First-principles data

| Crystal | Case | Theory | Remark | Zn 1s BE shift (initial state only) vs. mean Zn BE of the defect-free film [eV] | Initial-state Zn 1s core-level binding energy shift relative to the same atom in the defect-free structure [eV] |
|---|---|---|---|---|---|
| amorphous InGaZnO4 generated with a cooling rate of 270 K/ps | Zn atom (bonded to 3 O and 1 H; to 4 O without the defect; 1.79 Å from the defect) at an O vacancy holding one H (charge +1; as H on metal; the missing O was bonded to 1 In, 1 Ga and 2 Zn; nearest metals Ga at 1.9 Å, In at 2.2 Å, Zn at 2.3 Å, Zn at 2.5 Å and Zn at 3.6 Å) | r2SCAN | not checked against measurements; a learned potential made the glass; includes a lasting rearrangement of the glass; without the cell's charged background, about 0.2 eV higher per unit of positive charge; with the core hole its sign may differ | 0.45 | 0.58 |